The reaction Si-CH3 + H2S → Si-SH + CH4 of one molecule with one Si-CH3 bond in organosilicate glass (SiCOH) with CH3/Si = 2/3 (Si27C18O45H54 model) (one bond chosen as representative, 1.84 Å long, coordination 3 O + 1 C at the attacked Si and 3 H + 1 Si at the leaving C, angles to the bond at that C 111°, 111°, 111°) was studied in transition-state theory on r²SCAN+rVV10 (remark: not checked against measurements; the glass is a bond-switching model; may be several orders of magnitude too high; no tunnelling or back reaction), where its intrinsic rate constant at 25 °C with the molecule in place at the bond (log10 of the value in s⁻¹) equals -26.3 and its log10 of the reaction rate per bond in s⁻¹ at 25 °C, in equilibrium with the gas at 1 bar equals -33.0.
Within rev-vdW-DF2 + harmonic transition-state theory, outward diffusion of O at the Ni/Si-terminated NiSi(111) surface (axes b < a < c, 1.3 O atoms/nm², from its most stable site up to 2.15 Å deep to that on the surface) (remark: not checked against measurements; a host atom moved far off its site; metastable, as a structure with a displaced host atom lies over 1 eV lower; rough, as the saddle is mainly a motion of other atoms; the saddle leads to a state with a displaced host atom) is found to have a common logarithm of the first-order rate constant (s⁻¹) at 200 °C of 10.9, a common logarithm of the first-order rate constant (s⁻¹) at 300 °C of 11.3 and a common logarithm of the first-order rate constant (s⁻¹) at 400 °C of 11.5.